Simulation summary

| compound | space group | functional | formation energy per atom [eV per atom] |
|---|---|---|---|
| Zr3PtAl3Si2 | P-62m | r2SCAN meta-GGA | -0.86 |
| InGa3Al2Sb6 | Cm | MACE-MPA-0 (machine-learned potential) | -0.15 |